r2SCAN predicts that a neutral nickel vacancy (V_Ni) (next to 6 Fe and 6 Ni) in NiFe (#69) (32-site supercell) has a DOS within ~0.4 eV of EF of 0.732 states/eV per atom, a spin polarization ratio near the Fermi energy of -62.38 %, a total spin moment ms of the cell of 54.8 μ_B and a largest local magnetic moment (spin contribution) of 2.984 μ_B.
optB86b-vdW predicts that H4MnO2BrCl (#8) (remark: not the ground state; doubtful) has a directionally averaged hole effective mass (harmonic mean) of 1.945 m₀.
PBE gives an AlCu(11-20) slab (#187) (11.0 Å thick film) a DOS within ~0.2 eV of EF of 0.280 states/eV per atom.
LDA predicts that rock-salt AlAs (Fm-3m) (remark: doubtful) has a DOS within ~0.4 eV of EF of 0.351 states/eV per atom.